DFT results

Zr4CdAg (No. 123); MACE-MPA-0 (machine-learned potential); c44: 50.41 GPa; VRH Poisson's ratio: 0.337; polycrystalline P-wave velocity: 4.141 km s⁻¹; transverse elastic wave velocity in the polycrystal: 2.052 km s⁻¹; elastic-constant Debye temperature T_D: 244.6 K
KTlS (No. 156); PET-OMat-S (machine-learned potential); c44: 5.33 GPa; VRH Poisson's ratio: 0.279; polycrystalline P-wave velocity: 2.106 km s⁻¹; transverse elastic wave velocity in the polycrystal: 1.166 km s⁻¹; elastic-constant Debye temperature T_D: 119.5 K
Mg2Hg4Se5Te (P3m1); DFT-PBEsol; c44: 11.13 GPa; VRH Poisson's ratio: 0.372; polycrystalline P-wave velocity: 3.134 km s⁻¹; transverse elastic wave velocity in the polycrystal: 1.413 km s⁻¹; elastic-constant Debye temperature T_D: 154.5 K
BaMgAu2Al2 (No. 164); PET-MAD-S 1.6 (machine-learned potential); c44: 20.40 GPa; VRH Poisson's ratio: 0.297; polycrystalline P-wave velocity: 3.812 km s⁻¹; transverse elastic wave velocity in the polycrystal: 2.047 km s⁻¹; elastic-constant Debye temperature T_D: 239.2 K